hexagonal ZrP (P63/mmc) / isotropic Eliashberg theory in PBEsol / isotropic Eliashberg T_c 0.0 K
tetragonal ordered BaZr₀.₅Ti₀.₅O₃ (P4mm) / DFT-HSE06 / enthalpy of formation -3.32 eV per atom
trigonal Tl₂SrO₂ (P3̄m1) / DFT-r2SCAN / ρ 8.23 g/cm³ / E_compound − E_competing phases -32 meV atom⁻¹ / cohesive energy (E_coh) 3.95 eV per atom
Na2Mg(PO4)F (Pbcn) / DFT-r2SCAN / enthalpy of formation -2.79 eV per atom
orthorhombic SrMg₄Ga (Cmcm) / phonons alone in r²SCAN, at 300 K / r2SCAN electron mean free path at 300 K 14.5 nm
KReP2 (P63/mmc) / r²SCAN+rVV10 with independent particles and G0W0's gap, where absorption reaches 1 per μm (remark: by direct transitions alone, 0.12 eV above the indirect gap) / optical absorption edge taken at α = 1 μm⁻¹ 1.38 eV
rhombohedral copper diselenide (R3̄m) / DFT-r2SCAN / ρ 5.92 g/cm³ / cohesive energy (E_coh) 3.09 eV per atom / density of states at the Fermi level 0.457 per eV per atom
K2Zn3SiAs4 (C222) / DFT-r2SCAN / calculated Kane energy at the minimum direct band gap 0.09 eV / calculated absorption onset offset E_onset − E_g 0.74 eV
orthorhombic K₂SnP₂ (Ibam), gap: HSE06, wavelength: 589, thickness: 500 / r²SCAN with independent particles and HSE06's gap / ion-clamped dielectric constant within the independent-particle approximation (IPA) 5.85
cubic Mg₂NiSn (Fm3̄m) / r²SCAN+rVV10 / ρ 5.30 g/cm³ / cohesive energy (E_coh) 2.99 eV per atom / density of states at the Fermi level 0.408 per eV per atom
tetragonal LaThBe₄Si₄ (P4/mmm) / linear response in PBEsol / electron-phonon interaction constant λ 0.60
LiBaF3 (Pm-3m) / DFT-r2SCAN / ρ 5.29 g/cm³ / E_compound − E_competing phases -18 meV atom⁻¹ / cohesive energy (E_coh) 5.05 eV per atom; vs measured: density 5.237 g/cm³ (single crystal, 293 K, X-ray density)
double perovskite La₂MgGeO₆ / DFT-HSE06 / calculated band gap 5.99 eV
cubic Cd₂Al₃O₆ (I4̄3m) / r²SCAN with independent particles and HSE06's gap, at 589 nm / Δn at 589 nm (for hν < direct E_g) 0.000 / n at 589 nm (for ħω < direct E_g) 1.93
monoclinic Na₄SnGe₂S₆ (C2) / DFT-r2SCAN / cell volume per atom 22.6 Å3/atom
monoclinic TlSrPS₄ (P2₁/m) / DFT-HSE06 / calculated E_g^dir 3.28 eV / calculated E_g^SOC 3.14 eV